| formula | space group | system | measured | theory | computed Eg [eV] |
|---|---|---|---|---|---|
| t-ZrO₂ | - | +2.4% strain along the [001] axis, no transverse cell relaxation | unstrained ZrO2 (tetragonal, P42/nmc): band gap = 5.8 eV | GW (G0W0@PBE) | 5.59 |
| Cd₃SeTe₂ | Imm2 | +3.6% shear deformation between [010] and [100] | - | DFT-LDA | 0.50 |